Si₅H₁₂ adsorbate on a hydroxylated α-Al₂O₃(0001) surface with a bridging OH coverage of 15.3 per nm², molecular adsorption, coverage 0.73 nm⁻²; HSE06-D3//r2SCAN+rVV10 (remark: not checked against measurements); Ead (negative values indicate attraction to the surface) -0.73 eV
EtSH adsorbed on α-cristobalite SiO2(101) with 2.4 OSiMe3 and 2.4 OH per nm², molecular adsorption, coverage 0.61 nm⁻²; HSE06-D3//r2SCAN+rVV10 (remark: not checked against measurements; one of several forms of this termination); Ead (negative values indicate attraction to the surface) -0.57 eV
CH₃CH(CH₃)OH adsorbed on the Rh(111) surface precovered with 9.9 × 10^14 CO/cm², simulation cell of 1.01 nm² in the surface plane; rev-vdW-DF2 (remark: this method missed its lab check on clean surfaces); adsorption energy, with more negative values meaning stronger binding -0.73 eV; change in E_ads with respect to the pristine surface (positive = less strongly bound) 0.10 eV
atomic F adsorbed on Cu(100), with half a layer of Cl in fourfold hollows (c(2×2)), coverage 0.99 per nm²; rev-vdW-DF2 (remark: not checked against measurements); Ead (negative values indicate attraction to the surface) -3.27 eV; E(adsorbate/surface) − E(surface) − ½E(F₂) -2.09 eV
N₂O adsorbed on a (0001) ruthenium surface already carrying 1.9 ethylcyclopentadienyl ligands per square nanometer, simulation cell of 1.59 nm² in the surface plane; RPBE//rev-vdW-DF2 (remark: the same calculation in rev-vdW-DF2 missed its lab check on clean surfaces); adsorption energy, with more negative values meaning stronger binding -0.08 eV
Ta(NMe2)5 adsorbed on hydroxylated bixbyite Y2O3(111), with 3.1 bridging OH per nm², molecular adsorption, coverage 0.52 nm⁻²; rev-vdW-DF2//r2SCAN+rVV10 (remark: not checked against measurements); Ead (negative values indicate attraction to the surface) -0.79 eV
WCl₆/β-Si₃N₄(0001) adsorption system with site densities of 6.0 per nm² for NH₂ and 6.0 per nm² for NH, molecular adsorption, coverage 0.67 nm⁻²; rev-vdW-DF2//r2SCAN+rVV10 (remark: not checked against measurements; its spin isn't that in which it was relaxed; the gap nearly closes, so it's sensitive to the cell and method); Ead (negative values indicate attraction to the surface) -0.72 eV
CF4 adsorbed on bare bixbyite In2O3(111), coverage 0.56 per nm², intact; HSE06-D3//r2SCAN+rVV10 (remark: not checked against measurements); Ead (negative values indicate attraction to the surface) -0.23 eV
AlCl₃ on the mixed aluminum/nickel-terminated NiAl (110) surface; RPBE//rev-vdW-DF2 (remark: the same calculation in rev-vdW-DF2 missed its lab check); adsorption energy, with more negative values meaning stronger binding -0.78 eV; energy of formation from Al(s), HCl(g) and H₂(g) -3.67 eV
H₂* on γ-TiAl(110) with Al termination; RPBE//rev-vdW-DF2 (remark: the same calculation in rev-vdW-DF2 missed its lab check); adsorption energy, with more negative values meaning stronger binding 0.00 eV
SiH₄ adsorbed on TiN(111) whose next N layer is made up entirely of O, with one H per three O, attached to O, molecular adsorption, coverage 1.08 nm⁻²; vdW-DF2 (remark: not checked against measurements; an idealized termination); Ead (negative values indicate attraction to the surface) -0.32 eV
ZnEt2 adsorbed on bare Mo(110), coverage 0.89 per nm², intact; r2SCAN+rVV10 (remark: this method missed its lab check; at best metastable, as a reacted form is lower in r2SCAN+rVV10); Ead (negative values indicate attraction to the surface) -2.04 eV
trisilylamine adsorbed on 4H-SiC(0001), with one H on each top Si atom, molecular adsorption, coverage 1.02 nm⁻²; rev-vdW-DF2//r2SCAN+rVV10 (remark: not checked against measurements); Ead (negative values indicate attraction to the surface) -0.36 eV
PH3 adsorbed on hydroxylated monoclinic HfO2(-111), with 2.3 terminal OH, 2.3 bridging OH and 2.3 H2O per nm², coverage 0.76 per nm², intact; RPBE-D3//r2SCAN+rVV10 (remark: not checked against measurements); Ead (negative values indicate attraction to the surface) -0.54 eV
atomic F adsorbed on fluorinated wurtzite ZnO(10-10), with 11.9 F per nm², coverage of 0.75 nm⁻²; RPBE-D3//r2SCAN+rVV10 (remark: not checked against measurements; the gap nearly closes, so it's sensitive to the cell and method; the surface is metastable, as it has a lower form; a bond of the surface opens); Ead (negative values indicate attraction to the surface) -2.08 eV; E(adsorbate/surface) − E(surface) − ½E(F₂) -1.10 eV
adsorbed CF₂ on the Si₀.₅Ge₀.₅(100)-2×1 surface with singly H-terminated dimers (one H per dimer atom), molecular adsorption, coverage 0.82 nm⁻²; rev-vdW-DF2//r2SCAN+rVV10 (remark: not checked against measurements; one random arrangement of the alloy; at best metastable, as a reacted form is lower in r2SCAN+rVV10); Ead (negative values indicate attraction to the surface) -0.17 eV
AlHMe2 adsorbed on hydroxylated monoclinic ZrO2(-111), with 4.5 bridging OH per nm², coverage 0.75 per nm², intact; r2SCAN+rVV10 in VASP (remark: not checked against measurements; counts from the monomer, though the vapour can be largely dimers; a bond of the surface opens); Ead (negative values indicate attraction to the surface) -2.71 eV
CH3NH2 adsorbed on Al-terminated RuAl(100); RPBE//rev-vdW-DF2 (remark: the same calculation in rev-vdW-DF2 missed its lab check; the program warned about an electronic state); adsorption energy, with more negative values meaning stronger binding -0.62 eV; formation energy relative to CH₄(g), NH₃(g) and H₂(g) 0.54 eV
SiH₂ adsorbed on silicon (100)-(2×1) terminated with one H per dimer atom, molecular adsorption, coverage 0.85 nm⁻²; HSE06-D3//r2SCAN+rVV10 (remark: not checked against measurements; at best metastable, as a reacted form is lower in r2SCAN+rVV10); Ead (negative values indicate attraction to the surface) -1.28 eV
In(acac)3 adsorbed on bare β-Ga2O3(010), molecular adsorption, coverage 0.49 nm⁻²; RPBE-D3//r2SCAN+rVV10 (remark: not checked against measurements; partly dissociated, with a bond stretched by over 18%; the surface is metastable, as it has a lower form); Ead (negative values indicate attraction to the surface) -3.84 eV
adsorbed N₂H₄ on clean MgO(100), molecular adsorption, coverage 0.71 nm⁻²; HSE06-D3//r2SCAN+rVV10; Ead (negative values indicate attraction to the surface) -0.92 eV
N₂H₄ adsorbed on the nitrogen-terminated (101̄1) face of epsilon-phase TaN; RPBE//rev-vdW-DF2 (remark: the same calculation in rev-vdW-DF2 missed its lab check); adsorption energy, with more negative values meaning stronger binding -1.17 eV; formation energy ΔEf with respect to gaseous NH₃ and H₂ 0.84 eV
HCN adsorbed on Co(0001); rev-vdW-DF2 (remark: this method missed its lab check); adsorption energy, with more negative values meaning stronger binding -1.91 eV; formation energy relative to CH₄(g), NH₃(g) and H₂(g) 1.30 eV
HCl on bare TiO₂ anatase (001), molecular adsorption, coverage 0.78 nm⁻²; HSE06-D3//r2SCAN+rVV10 (remark: not checked against measurements; the real surface's reconstruction is left out; at best metastable, as a reacted form is lower in r2SCAN+rVV10; a bond of the surface opens); Ead (negative values indicate attraction to the surface) -0.55 eV
thiophene adsorbed on W(110), with half a layer of O in threefold hollows (2×1), molecular adsorption, coverage 0.88 nm⁻²; rev-vdW-DF2 (remark: not checked against measurements); Ead (negative values indicate attraction to the surface) -0.68 eV
Al(CH₂CHCH₂)(CH₃)₂ on the mixed aluminum/cobalt-terminated CoAl (110) surface; RPBE//rev-vdW-DF2 (remark: the same calculation in rev-vdW-DF2 missed its lab check; a bond is so stretched that an adsorbate may be little more than its pieces; some starts fell apart, so it may be short-lived); adsorption energy, with more negative values meaning stronger binding -1.25 eV; energy of formation from Al(s), CH₄(g) and H₂(g) 3.78 eV
CH₃NH₂ on Si-terminated CoSi₂(111); rev-vdW-DF2 (remark: this method missed its lab check); adsorption energy, with more negative values meaning stronger binding -1.16 eV; formation energy relative to CH₄(g), NH₃(g) and H₂(g) -0.12 eV
RuCp2 adsorbed on bare AlN(10-10), molecular adsorption, coverage 1.08 nm⁻²; HSE06-D3//r2SCAN+rVV10 (remark: not checked against measurements; partly dissociated, with a bond stretched by over 18%); Ead (negative values indicate attraction to the surface) -1.72 eV
clean amorphous InGaZnO₄ with adsorbed ZnCl₂, molecular adsorption, coverage 0.86 nm⁻²; r2SCAN+rVV10 (remark: not checked against measurements; one small patch, and a learned potential made the glass); Ead (negative values indicate attraction to the surface) -2.99 eV
BH3 adsorbed on Ir(111), with a quarter layer of O in fcc hollows (2×2), coverage 0.98 per nm², intact; RPBE (remark: not checked against measurements; counts from the monomer, though the vapour can be largely dimers; at best metastable, as a reacted form is lower in r2SCAN+rVV10); Ead (negative values indicate attraction to the surface) -1.13 eV
HCN adsorbed on Al/Ir-terminated IrAl(110); r2SCAN+rVV10//rev-vdW-DF2 (remark: the same calculation in rev-vdW-DF2 missed its lab check); adsorption energy, with more negative values meaning stronger binding -1.54 eV; formation energy relative to CH₄(g), NH₃(g) and H₂(g) 2.04 eV
PH3 adsorbed on bare NiSi(010), in the setting Pnma, whose b is the shortest axis, coverage 0.89 per nm², intact; rev-vdW-DF2 (remark: not checked against measurements; the thin slab distorts; the surface is metastable, as it has a lower form; at best metastable, as a reacted form is lower in r2SCAN+rVV10); Ead (negative values indicate attraction to the surface) -1.05 eV